triclinic CuIrF6 (P-1), (010) facet, top layer F, then 2 F | r2SCAN meta-GGA | specific surface energy 0.24 J/m^2
KZnAs (P63/mmc), (0001) surface, ending in half a plane of K over ZnAs | r2SCAN+rVV10 (remark: The ionisation energy lies outside the usual range, so it may be wrong) | specific surface energy 0.58 J/m^2
cubic Cu6MgO8 (Fm-3m), (110) facet, top layer a half layer of O, then a half layer of Cu, a half layer of O and Cu2MgO4 | r2SCAN meta-GGA | specific surface energy 0.98 J/m^2
monoclinic Sr3Ir2C (C2/c), (111) facet, top layer Sr, then Sr and Sr | r2SCAN meta-GGA | specific surface energy 0.67 J/m^2
B2 PdCu, (111) facet, top layer a half layer of Pd, then Cu | r2SCAN meta-GGA | specific surface energy 1.90 J/m^2
cubic GdB6 (Pm-3m), (111) facet, top layer 3 B, then Gd | r2SCAN meta-GGA | specific surface energy 1.53 J/m^2
Zr2Sb (I4/mmm), (001) surface, ending in Zr over Sb | r2SCAN meta-GGA | specific surface energy 1.28 J/m^2
monoclinic TlNdP2S7 (P2_1/c), (010) facet, top layer S, then TlS | r2SCAN+rVV10 | specific surface energy 0.46 J/m^2
rhombohedral NaErSe2 (R-3m), (10-14) facet, top layer Se, then NaEr | r2SCAN meta-GGA | specific surface energy 0.45 J/m^2
orthorhombic Ca2In (Pnma), (101) facet, top layer In, then Ca and Ca | r2SCAN meta-GGA | specific surface energy 0.72 J/m^2
monoclinic ZnSiO3 pyroxene, (010) facet, top layer Zn (out of ZnO2), then 2 O (out of ZnO2) and Zn | r2SCAN meta-GGA | specific surface energy 0.83 J/m^2
monoclinic Ag2CdSiTe2Se2 (C2), (100) facet, top layer a half layer of Ag, then Te | r2SCAN+rVV10 | specific surface energy 0.34 J/m^2